Simulation summary

## trigonal Sn₃GeS₂Se₆ [P3m1]
DFT (LDA) results
remark: doubtful: the gap is so narrow that the bands may be crossed or inverted
theoretical band gap: 0.03 eV

## monoclinic K₃RbGe₂As₄ [Cm], -2% [100] uniaxial strain
DFT-HSE06 results
theoretical band gap: 1.62 eV

## Cd2SeTe [R3m], -1% uniaxial strain along [0001]
r2SCAN+rVV10 results
theoretical band gap: 0.62 eV

## hexagonal Ti₄C₂AsP [P6̄m2], in the Ti₄C₂SbP lattice
DFT-r2SCAN results
theoretical band gap: 0.00 eV

## monoclinic In₂Ga₂AlAs₂P₃ [Cm]
DD-RSH-CAM results
theoretical band gap: 1.82 eV

## rhombohedral Ba₂CoSi [R3m]
DFT-PBEsol results
theoretical band gap: 0.00 eV

## InAu2AsSe4 [P1]
DFT-HSE06 results
theoretical band gap: 1.21 eV

## cubic VRuSb [F4̄3m], in the VFeSb lattice
DFT (LDA) results
remark: doubtful: the gap is so narrow that the bands may be crossed or inverted
theoretical band gap: 0.06 eV

## orthorhombic MgY₂Rh₂ [Immm], under 3 GPa pressure
DFT-HSE06 results
theoretical band gap: 0.00 eV

## rhombohedral In₄NP₂As [R3m], under 4 GPa pressure
DFT (LDA) results
theoretical band gap: 0.00 eV

## rhombohedral MgHgZn₂S₄ [R3m], -1.2% (0001) biaxial strain
DD-RSH-CAM results
theoretical band gap: 2.46 eV

## 4H-ZnS [P63mc], -1% uniaxial strain along [0001]
DD-r2SCANH results
remark: doubtful: the result may owe much to the strain of another method's geometry
theoretical band gap: 3.79 eV
lab value: unstrained ZnS (4H, P63mc): band gap 3.85 eV